First-principles data

Within DFT (PBEsol), C8MgSi8 [#187] is found to have a cell volume per atom of 10.6 Å³/atom.